Computed values

SrCaTa2N2O4 (space group Pm) by TASK (remark: doubtful) -> hole effective mass mh* harmonically averaged over directions 0.819 m₀
Ca2AgGa6Sn (space group P-4m2), neutral Ag antisite on the Ca site (AgCa), 30 atoms per supercell, pure elements as reference by HSE (remark: doubtful: it includes the strain energy of another functional's geometry) -> formation energy E_f 2.6 eV
K2LiScCl6(100) slab (space group I4/m), 10.3 Å slab by HSE -> γ_surf 0.2 J m-2
Na2AcBiSe4 (space group P2/m), Ba-for-Ac substitution (BaAc), substituted fraction x = 1/4 by r²SCAN -> lattice constant a 7.437 Å, lattice parameter b 4.367 Å, unit-cell parameter c 7.540 Å, average bond length at the dopant site (6 nearest neighbors) 3.192 Å, relative variation of the volume per atom 0.169 %